Calculated properties

Q: What does PBEsol on rescaled r²SCAN geometries give for an unsupported 1.09-nm-thick nanosheet with (110) faces, made of Ir (No. 225) (slab of 8 atomic layers, ordered F adlayer (9.5 atoms/nm²) on the top surface) (remark: functionals differ widely on its moments)?
A: The maximum magnetic moment per atomic site is 0.00 μB.